{"formula": "Sc4FeSe", "sg": "Pnma", "xc": "DFT (r2SCAN)", "mean Bader basin volume V_Bader of Sc [Å^3]": 14.0, "mean Bader basin volume V_Bader of Fe [Å^3]": 34.9, "mean Bader basin volume V_Bader of Se [Å^3]": 31.4}
{"formula": "LiMnTiO₄", "sg": "C2/c", "xc": "r²SCAN+U", "mean Bader basin volume V_Bader of Li [Å^3]": 3.3, "mean Bader basin volume V_Bader of Mn [Å^3]": 7.9, "mean Bader basin volume V_Bader of Ti [Å^3]": 6.8, "mean Bader basin volume V_Bader of O [Å^3]": 14.0}
{"formula": "C₁₄H₄N₂O₈Pb₂", "sg": "C2/c", "xc": "r²SCAN+rVV10", "mean Bader basin volume V_Bader of Pb [Å^3]": 24.1, "mean Bader basin volume V_Bader of C [Å^3]": 8.5, "mean Bader basin volume V_Bader of O [Å^3]": 16.1, "mean Bader basin volume V_Bader of N [Å^3]": 12.8, "mean Bader basin volume V_Bader of H [Å^3]": 5.0}
{"formula": "TlHg₃Cl₇", "sg": "C2/m", "xc": "r²SCAN+rVV10", "mean Bader basin volume V_Bader of Tl [Å^3]": 32.0, "mean Bader basin volume V_Bader of Hg [Å^3]": 21.8, "mean Bader basin volume V_Bader of Cl [Å^3]": 27.9}
{"formula": "Ti₄OS₈Cl₆", "sg": "C2/c", "xc": "r²SCAN+rVV10", "mean Bader basin volume V_Bader of Ti [Å^3]": 8.5, "mean Bader basin volume V_Bader of O [Å^3]": 9.9, "mean Bader basin volume V_Bader of S [Å^3]": 25.9, "mean Bader basin volume V_Bader of Cl [Å^3]": 31.3}
{"formula": "K₄N₂Br₃", "sg": "C2/c", "xc": "r²SCAN+rVV10", "mean Bader basin volume V_Bader of K [Å^3]": 21.9, "mean Bader basin volume V_Bader of N [Å^3]": 18.9, "mean Bader basin volume V_Bader of Br [Å^3]": 46.5}
{"formula": "RbPdH₃", "sg": "P6₃/mmc", "xc": "DFT (r2SCAN)", "mean Bader basin volume V_Bader of Rb [Å^3]": 30.6, "mean Bader basin volume V_Bader of Pd [Å^3]": 21.1, "mean Bader basin volume V_Bader of H [Å^3]": 9.8}
{"formula": "SrAu₄Ga₂Sn", "sg": "R3̄m", "xc": "DFT (r2SCAN)", "mean Bader basin volume V_Bader of Sr [Å^3]": 19.4, "mean Bader basin volume V_Bader of Au [Å^3]": 25.5, "mean Bader basin volume V_Bader of Ga [Å^3]": 15.8, "mean Bader basin volume V_Bader of Sn [Å^3]": 20.3}
{"formula": "La₈Au₂Ga", "sg": "C2/m", "xc": "DFT (r2SCAN)", "mean Bader basin volume V_Bader of La [Å^3]": 29.4, "mean Bader basin volume V_Bader of Au [Å^3]": 36.5, "mean Bader basin volume V_Bader of Ga [Å^3]": 35.7}
{"formula": "Ti20Al3Si9", "sg": "Pm", "xc": "DFT (r2SCAN)", "mean Bader basin volume V_Bader of Ti [Å^3]": 12.0, "mean Bader basin volume V_Bader of Al [Å^3]": 20.5, "mean Bader basin volume V_Bader of Si [Å^3]": 22.5}
{"formula": "Sb2P4O13", "sg": "C2/c", "xc": "r²SCAN+rVV10", "mean Bader basin volume V_Bader of Sb [Å^3]": 17.3, "mean Bader basin volume V_Bader of P [Å^3]": 2.8, "mean Bader basin volume V_Bader of O [Å^3]": 15.3}
{"formula": "SrTb2Se4", "sg": "Pnma", "xc": "r²SCAN+rVV10", "mean Bader basin volume V_Bader of Sr [Å^3]": 19.6, "mean Bader basin volume V_Bader of Tb [Å^3]": 16.9, "mean Bader basin volume V_Bader of Se [Å^3]": 35.0}
{"formula": "Hf₃Ir₆Si₅", "sg": "Pmmn", "xc": "DFT (r2SCAN)", "mean Bader basin volume V_Bader of Hf [Å^3]": 12.6, "mean Bader basin volume V_Bader of Ir [Å^3]": 20.2, "mean Bader basin volume V_Bader of Si [Å^3]": 10.6}
{"formula": "NiMoO(PO₄)₂", "sg": "Pnma", "xc": "r²SCAN+U", "mean Bader basin volume V_Bader of Ni [Å^3]": 9.0, "mean Bader basin volume V_Bader of Mo [Å^3]": 8.7, "mean Bader basin volume V_Bader of P [Å^3]": 2.8, "mean Bader basin volume V_Bader of O [Å^3]": 15.9}
{"formula": "CrAsS₃", "sg": "Pnma", "xc": "r²SCAN+rVV10", "mean Bader basin volume V_Bader of Cr [Å^3]": 9.5, "mean Bader basin volume V_Bader of As [Å^3]": 18.5, "mean Bader basin volume V_Bader of S [Å^3]": 23.1}
{"formula": "ScFe₃Si₂", "sg": "P6/mmm", "xc": "DFT (r2SCAN)", "mean Bader basin volume V_Bader of Sc [Å^3]": 10.9, "mean Bader basin volume V_Bader of Fe [Å^3]": 13.4, "mean Bader basin volume V_Bader of Si [Å^3]": 14.7}
{"formula": "shandite Ni₃Sn₂S₂", "xc": "DFT (r2SCAN)", "mean Bader basin volume V_Bader of Ni [Å^3]": 12.0, "mean Bader basin volume V_Bader of Sn [Å^3]": 19.8, "mean Bader basin volume V_Bader of S [Å^3]": 19.2}
{"formula": "BiGa₂AlSe₆", "sg": "C2/c", "xc": "r²SCAN+rVV10", "mean Bader basin volume V_Bader of Bi [Å^3]": 25.7, "mean Bader basin volume V_Bader of Ga [Å^3]": 14.5, "mean Bader basin volume V_Bader of Al [Å^3]": 6.6, "mean Bader basin volume V_Bader of Se [Å^3]": 36.9}
{"formula": "Na₂CePuBr₈", "sg": "P2/m", "xc": "r²SCAN+U", "mean Bader basin volume V_Bader of Na [Å^3]": 10.1, "mean Bader basin volume V_Bader of Ce [Å^3]": 21.3, "mean Bader basin volume V_Bader of Pu [Å^3]": 21.8, "mean Bader basin volume V_Bader of Br [Å^3]": 43.3}
{"formula": "C₁₄H₉IN₄O₂", "sg": "P2₁", "xc": "r²SCAN+rVV10", "mean Bader basin volume V_Bader of C [Å^3]": 10.6, "mean Bader basin volume V_Bader of H [Å^3]": 6.4, "mean Bader basin volume V_Bader of O [Å^3]": 16.6, "mean Bader basin volume V_Bader of N [Å^3]": 11.0, "mean Bader basin volume V_Bader of I [Å^3]": 43.2}
{"formula": "Li₂CeSnS₄", "sg": "P2/m", "xc": "DFT (r2SCAN)", "mean Bader basin volume V_Bader of Li [Å^3]": 4.0, "mean Bader basin volume V_Bader of Ce [Å^3]": 19.2, "mean Bader basin volume V_Bader of Sn [Å^3]": 18.9, "mean Bader basin volume V_Bader of S [Å^3]": 30.7}
{"formula": "Pd2PtSn4", "sg": "R-3m", "xc": "DFT (r2SCAN)", "mean Bader basin volume V_Bader of Pd [Å^3]": 20.1, "mean Bader basin volume V_Bader of Pt [Å^3]": 23.1, "mean Bader basin volume V_Bader of Sn [Å^3]": 21.2}
{"formula": "Ba₃CaPd", "sg": "Pm3̄m", "xc": "DFT (r2SCAN)", "mean Bader basin volume V_Bader of Ba [Å^3]": 41.0, "mean Bader basin volume V_Bader of Ca [Å^3]": 87.7, "mean Bader basin volume V_Bader of Pd [Å^3]": 42.7}
{"formula": "HfRh₆SiP₃", "sg": "P6̄", "xc": "DFT (r2SCAN)", "mean Bader basin volume V_Bader of Hf [Å^3]": 13.2, "mean Bader basin volume V_Bader of Rh [Å^3]": 15.3, "mean Bader basin volume V_Bader of Si [Å^3]": 10.0, "mean Bader basin volume V_Bader of P [Å^3]": 13.4}
{"formula": "Ti₃CoRh₂", "sg": "P4/mmm", "xc": "DFT (r2SCAN)", "mean Bader basin volume V_Bader of Ti [Å^3]": 9.7, "mean Bader basin volume V_Bader of Co [Å^3]": 16.7, "mean Bader basin volume V_Bader of Rh [Å^3]": 20.0}
{"formula": "BaAu₂Zn₅", "sg": "Immm", "xc": "DFT (r2SCAN)", "mean Bader basin volume V_Bader of Ba [Å^3]": 25.8, "mean Bader basin volume V_Bader of Au [Å^3]": 25.8, "mean Bader basin volume V_Bader of Zn [Å^3]": 16.6}
{"formula": "W₁₀Si₃B₃", "sg": "Fmm2", "xc": "DFT (r2SCAN)", "mean Bader basin volume V_Bader of W [Å^3]": 14.3, "mean Bader basin volume V_Bader of Si [Å^3]": 13.0, "mean Bader basin volume V_Bader of B [Å^3]": 9.0}
{"formula": "C15H12N6O3Zn", "sg": "P-1", "xc": "r²SCAN+rVV10", "mean Bader basin volume V_Bader of Zn [Å^3]": 8.8, "mean Bader basin volume V_Bader of C [Å^3]": 9.9, "mean Bader basin volume V_Bader of O [Å^3]": 14.7, "mean Bader basin volume V_Bader of N [Å^3]": 20.2, "mean Bader basin volume V_Bader of H [Å^3]": 5.8}
{"formula": "MgAu11", "sg": "Cmmm", "xc": "DFT (r2SCAN)", "mean Bader basin volume V_Bader of Mg [Å^3]": 5.5, "mean Bader basin volume V_Bader of Au [Å^3]": 18.5}
{"formula": "InTa₃O₉", "sg": "Pnma", "xc": "DFT (r2SCAN)", "mean Bader basin volume V_Bader of In [Å^3]": 11.7, "mean Bader basin volume V_Bader of Ta [Å^3]": 8.9, "mean Bader basin volume V_Bader of O [Å^3]": 12.1}
{"formula": "La₃Pd", "sg": "Pnma", "xc": "DFT (r2SCAN)", "mean Bader basin volume V_Bader of La [Å^3]": 32.4, "mean Bader basin volume V_Bader of Pd [Å^3]": 31.7}
{"formula": "CmCd₃P₃", "sg": "P6₃/mmc", "xc": "DFT (r2SCAN)", "⟨V_Bader⟩(Cm) [Å^3]": 20.4, "mean Bader basin volume V_Bader of Cd [Å^3]": 21.3, "mean Bader basin volume V_Bader of P [Å^3]": 26.9}